DFT results

formula	space group	system	method	vacancy-induced change in total magnetic moment [μ_B]
Fe<sub>5</sub>Ga<sub>2</sub>B<sub>2</sub>	Cmce, orthorhombic	neutral V<sub>Ga</sub> defect	r²SCAN	1.05